Bi2MnTiO6 (R3) / r2SCAN+U shifted to the HSE06 gap / lowest photon energy with direct absorption coefficient α_dir ≥ 1 μm⁻¹: 3.38 eV / calculated excess of the optical onset over the energy gap: 0.19 eV / lowest photon energy with direct absorption coefficient α_dir ≥ 10 μm⁻¹: 3.56 eV / optical absorption coefficient for vertical transitions at a wavelength of 589 nm: 0.00 per μm / photovoltaic efficiency limit of a 0.5 μm film from direct optical transitions: 1.7 %
Tl2MnBr2Cl2 (C2/m, monoclinic) / r2SCAN+U+rVV10 shifted to the HSE06 gap / lowest photon energy with direct absorption coefficient α_dir ≥ 1 μm⁻¹: 4.12 eV / calculated excess of the optical onset over the energy gap: 0.47 eV / lowest photon energy with direct absorption coefficient α_dir ≥ 10 μm⁻¹: 4.55 eV / optical absorption coefficient for vertical transitions at a wavelength of 589 nm: 0.00 per μm / photovoltaic efficiency limit of a 0.5 μm film from direct optical transitions: 0.0 %